Simulation summary

SevenNet-0 (machine-learned potential) predicts that CrFeIr6 (space group #123) (1/1 superlattice) has a ΔEf of -0.2 eV atom⁻¹.

DFT (r2SCAN) predicts that CuHg2BS4 (space group #82) has a ΔEf of -0.3 eV atom⁻¹.

DFT (PBEsol) gives YZrCoNiAl (space group #25) (1/1 superlattice) a ΔEf of -0.4 eV atom⁻¹.

DFT (PBEsol) gives Hf2Sc4CuAu (space group #47) (2/2 superlattice) a ΔEf of -0.2 eV atom⁻¹.

DFT (r2SCAN) gives InBiTeSe (space group #160) (1/1 superlattice) a ΔEf of -0.4 eV atom⁻¹.

DFT (r2SCAN) gives HfNi4Ag (space group #216) a ΔEf of -0.3 eV atom⁻¹.

PET-OMAD-S (machine-learned potential) gives Ti6TeS (space group #12) (2/2 superlattice) a ΔEf of -0.7 eV atom⁻¹.

DFT (r2SCAN) gives Ru2Ge (space group #62) a ΔEf of -0.1 eV atom⁻¹.

r²SCAN-L gives YNi2SiGe (space group #129) (1/1 superlattice) (remark: doubtful: it includes the strain energy of another functional's geometry) a ΔEf of -0.7 eV atom⁻¹.

revTPSS gives ZrScAl (space group #156) (2/2 superlattice) (remark: doubtful: it includes the strain energy of another functional's geometry) a ΔEf of -0.3 eV atom⁻¹.

RPA@r²SCAN predicts that cubic scandium(III) nitride has a ΔEf of -2.1 eV atom⁻¹. In experiments on it, the formation enthalpy is -284.5 kJ/mol (single crystal, 298 K).

OFR2 predicts that SrCaIr2O6 (space group C2/m) (2 + 2 superlattice) (remark: doubtful: it includes the strain energy of another functional's geometry) has a ΔEf of -1.8 eV atom⁻¹.

PET-OMat-S (machine-learned potential) predicts that Ta2MoWN2 (space group P21/m) (2 + 2 superlattice) has a ΔEf of -0.7 eV atom⁻¹.

PET-OMat-S (machine-learned potential) predicts that AISe (space group #166) has a ΔEf of -0.3 eV atom⁻¹. In the lab, AgInSe2 (I-42d) shows a formation enthalpy of -241.8 kJ/mol.

hybrid DFT (HSE06) predicts that KSbSTe (space group #11) (remark: doubtful: it includes the strain energy of another functional's geometry) has a ΔEf of -0.6 eV atom⁻¹.

rSCAN gives CsCl-type RuSi (space group Pm-3m) (remark: doubtful: it includes the strain energy of another functional's geometry) a ΔEf of -0.6 eV atom⁻¹. In experiments on RuSi (phase not stated), the formation enthalpy is -84.5 kJ/mol (298 K).